DFT results

1. monoclinic Y6RuGa (P21/m, no. 11): DFT-r2SCAN magnetization M 0.11 Bohr magnetons per atom
2. tetragonal YCuAl3 (I4mm, no. 107): DFT-r2SCAN magnetization M 0.00 Bohr magnetons per atom
3. orthorhombic NaInSe2 (Fdd2, no. 43): r²SCAN+rVV10 magnetization M 0.00 Bohr magnetons per atom
4. Rb2P2S6 (Immm): DFT-HSE06 magnetization M 0.00 Bohr magnetons per atom